| Crystal | Space group | System | Functional | Calculated band gap [eV] |
|---|---|---|---|---|
| Ga3N5Ti2 | Imm2, #44 | at the lattice parameters of Sc2Ga3N5 | HSE06 | 0.0 |
| MgMoO6Te | P312, #149 | - | PBEsol | 1.4 |
| β-O7Si2Y2 | - | -2% (001) biaxial strain | revTPSS | 5.2 |
| Ag2Br2Cl2Hg | C2, #5 | applied [001]–[010] shear of +1.12% | r²SCAN | 1.6 |